First-principles data

AlN, scandium–boron complex (Sc$_{Al}$–B$_{Al}$), charge -1, spin 1/2, about C1 symmetry, nucleus: Al with 4 N at 1.90 to 1.94 Å, 2.84 Å from the atom with the most spin by PBEsol on HSE06 geometries -> quadrupole coupling eQVzz/h of ²⁷Al -2.03 MHz, net spin on the atom (in its Voronoi cell) 0.099 electrons